DFT results

CsCl-type RbI (space group Pm-3m) by TPSS => computed direct gap E_g,dir 3.920 eV [experiment: RbI (rocksalt, Fm-3m): band gap = 6.1 eV]
cubic ThB6 (thorium boride) (space group Pm-3m, #221) by WC => near-Fermi-level density of states (DOS, window half-width ≈ 0.2 eV) 0.231 states/eV per atom